DFT results

Within r²SCAN+rVV10, the (0001) face of barium vanadium selenide (Ba$_{3}$V$_{2}$Se$_{8}$) [R-3m] (terminated by Ba over 3 Se) is found to have a surface energy σ of 0.4 J/m².
The (111) surface of MgNi3C [Pm-3m] (ending in half a plane of C over MgNi3) was studied in DFT (r2SCAN), where its surface energy σ equals 1.9 J/m².
Within DFT (r2SCAN), intermetallic Ni$_{2}$VAl(1 1 0) surface [Fm-3m] (terminated by Ni$_{2}$VAl over Ni$_{2}$VAl) is found to have a surface energy σ of 2.1 J/m².
Within r²SCAN+U, a (1 0 0) slab of Ba₂CoMoO₆ [Fm3̄m, #225] (terminated by a half-occupied layer of Ba over O) is found to have a surface energy σ of 1.2 J/m².
Within r²SCAN+U, the (0 0 1) face of magnesium iron aluminum oxide (MgFeAlO$_{4}$) [P4$_{1}$22] (terminated by a half layer of Mg over O) is found to have a surface energy σ of 1.4 J/m².
Within DFT (r2SCAN), ordered Hf$_{0.5}$Zr$_{0.5}$O$_{2}$(1 1 1) surface [P-1] (terminated by O over O and O) is found to have a surface energy σ of 1.2 J/m².
The (1 1 0) face of bismuth magnesium vanadium oxide (BiMg$_{2}$VO$_{6}$) [Cmcm] (terminated by MgO over 2 O) was studied in DFT (r2SCAN), where its surface energy σ equals 0.9 J/m².
Within DFT (r2SCAN), the (0001) face of titanium tin oxide (Ti$_{6}$Sn$_{2}$O) [P-3m1] (terminated by a half layer of O over Sn) is found to have a surface energy σ of 1.5 J/m².
intermetallic ZrCoIrIn(1 1 0) surface [F-43m] (terminated by ZrCoIrIn over ZrCoIrIn) was studied in DFT (r2SCAN), where its surface energy σ equals 1.9 J/m².
HfSiS(0 0 1) surface [P4/nmm] (terminated by S over Hf) was studied in DFT (r2SCAN), where its surface energy σ equals 0.4 J/m².
intermetallic Hf$_{5}$AlSn$_{2}$(1 0 0) surface [I4/mcm] (terminated by Hf over Sn) was studied in DFT (r2SCAN), where its surface energy σ equals 1.8 J/m².
Within DFT (r2SCAN), the (1 0 1) face of lanthanum iridium germanide (LaIr$_{2}$Ge$_{2}$) [P4/nmm] (terminated by a half layer of La over IrGe) is found to have a surface energy σ of 1.4 J/m².
Sr$_{2}$SnGeTe$_{4}$(0 0 1) surface [P2/m] (terminated by a half layer of SnGe over 2 Te) was studied in r²SCAN+rVV10, where its surface energy σ equals 0.3 J/m².
Within DFT (r2SCAN), the (1 -1 1) face of strontium ruthenium oxide (Sr$_{2}$Ru$_{7}$O$_{18}$) [P-1] (terminated by 2 O (out of SrO$_{6}$) over a half layer of Ru, a half layer of Ru, SrO$_{4}$ (out of SrO$_{6}$) and 3 O) is found to have a surface energy σ of 1.1 J/m².
Within r²SCAN+rVV10, C$_{20}$H$_{44}$Li$_{2}$N$_{4}$(0 0 1) surface [P-1] (terminated by H over H (out of CH$_{2}$), CH (out of CH$_{2}$), H (out of CH$_{2}$), CH, CH (out of CH$_{2}$) and 2 H) is found to have a surface energy σ of 0.1 J/m².
ordered MgSe$_{0.8}$S$_{0.2}$(1 0 5) surface [Immm] (terminated by Mg$_{5}$Se$_{4}$S over Mg$_{5}$Se$_{4}$S) was studied in DFT (r2SCAN), where its surface energy σ equals 0.4 J/m².